Ir$_3$Fe$_5$ (space group Cmmm, no. 65) by PBEsol -> mean current spin polarization ⟨P⟩ (e-ph scattering only) 47 %, max. current spin polarization P$_{max}$ over all directions (e–ph scattering only) 54 %, magnitude of the mean spin polarization P of the phonon-limited conductivity 47 %, phonon-limited electrical resistivity at room temperature in the lowest-resistivity direction 24.41 μΩ·cm
AlFe$_6$B$_2$ (space group Immm, no. 71) by PBEsol -> mean current spin polarization ⟨P⟩ (e-ph scattering only) 78 %, max. current spin polarization P$_{max}$ over all directions (e–ph scattering only) 81 %, magnitude of the mean spin polarization P of the phonon-limited conductivity 78 %, phonon-limited electrical resistivity at room temperature in the lowest-resistivity direction 41.18 μΩ·cm
Ga$_2$Fe$_6$B (space group P$\bar{6}$2m, no. 189) by PBEsol -> mean current spin polarization ⟨P⟩ (e-ph scattering only) 89 %, max. current spin polarization P$_{max}$ over all directions (e–ph scattering only) 92 %, magnitude of the mean spin polarization P of the phonon-limited conductivity 89 %, phonon-limited electrical resistivity at room temperature in the lowest-resistivity direction 14.59 μΩ·cm
Co$_7$W (space group P$\bar{6}$m2, no. 187) by PBEsol -> mean current spin polarization ⟨P⟩ (e-ph scattering only) 15 %, max. current spin polarization P$_{max}$ over all directions (e–ph scattering only) 29 %, magnitude of the mean spin polarization P of the phonon-limited conductivity 15 %, phonon-limited electrical resistivity at room temperature in the lowest-resistivity direction 22.87 μΩ·cm
Zn$_2$MnSr$_2$As$_2$O$_2$ (space group I4/mmm, no. 139) by PBEsol -> mean current spin polarization ⟨P⟩ (e-ph scattering only) 45 %, max. current spin polarization P$_{max}$ over all directions (e–ph scattering only) 70 %, magnitude of the mean spin polarization P of the phonon-limited conductivity 45 %, phonon-limited electrical resistivity at room temperature in the lowest-resistivity direction 58.19 μΩ·cm
Ga$_3$Fe$_{13}$ (space group Amm2, no. 38) by PBEsol -> mean current spin polarization ⟨P⟩ (e-ph scattering only) 86 %, max. current spin polarization P$_{max}$ over all directions (e–ph scattering only) 87 %, magnitude of the mean spin polarization P of the phonon-limited conductivity 86 %, phonon-limited electrical resistivity at room temperature in the lowest-resistivity direction 23.20 μΩ·cm
Zn$_7$Fe (space group Fm$\bar{3}$m, no. 225) by PBEsol -> mean current spin polarization ⟨P⟩ (e-ph scattering only) 63 %, max. current spin polarization P$_{max}$ over all directions (e–ph scattering only) 63 %, magnitude of the mean spin polarization P of the phonon-limited conductivity 63 %, phonon-limited electrical resistivity at room temperature in the lowest-resistivity direction 8.02 μΩ·cm
Ni$_7$Mn$_3$Ge$_2$ (space group I4/mmm, no. 139) by PBEsol -> mean current spin polarization ⟨P⟩ (e-ph scattering only) 88 %, max. current spin polarization P$_{max}$ over all directions (e–ph scattering only) 89 %, magnitude of the mean spin polarization P of the phonon-limited conductivity 88 %, phonon-limited electrical resistivity at room temperature in the lowest-resistivity direction 16.48 μΩ·cm
Co3Ni (space group P63/mmc) by PBEsol -> mean current spin polarization ⟨P⟩ (e-ph scattering only) 90 %, max. current spin polarization P$_{max}$ over all directions (e–ph scattering only) 91 %, magnitude of the mean spin polarization P of the phonon-limited conductivity 90 %, phonon-limited electrical resistivity at room temperature in the lowest-resistivity direction 2.03 μΩ·cm
Al$_8$Fe$_4$Sc (space group I4/mmm, no. 139) by PBEsol -> mean current spin polarization ⟨P⟩ (e-ph scattering only) 30 %, max. current spin polarization P$_{max}$ over all directions (e–ph scattering only) 59 %, magnitude of the mean spin polarization P of the phonon-limited conductivity 30 %, phonon-limited electrical resistivity at room temperature in the lowest-resistivity direction 17.99 μΩ·cm
Fe3Co (space group P4/mmm) by PBEsol -> mean current spin polarization ⟨P⟩ (e-ph scattering only) 77 %, max. current spin polarization P$_{max}$ over all directions (e–ph scattering only) 80 %, magnitude of the mean spin polarization P of the phonon-limited conductivity 77 %, phonon-limited electrical resistivity at room temperature in the lowest-resistivity direction 4.83 μΩ·cm
CoPd5 (space group Cmmm) by PBEsol -> mean current spin polarization ⟨P⟩ (e-ph scattering only) 75 %, max. current spin polarization P$_{max}$ over all directions (e–ph scattering only) 81 %, magnitude of the mean spin polarization P of the phonon-limited conductivity 75 %, phonon-limited electrical resistivity at room temperature in the lowest-resistivity direction 4.42 μΩ·cm